Computed values

Crystal  Case  Method  Remark  d_min(F_ads-Al_surf) [angstrom]
atomic F adsorbed on bare amorphous Al2O3  coverage 0.90 per nm²  r2SCAN+rVV10  one small patch, and a learned potential made the glass; a bond of the surface opens  1.81
atomic F adsorbed on clean Al(111)  coverage 0.91 per nm²  RPBE  -  1.71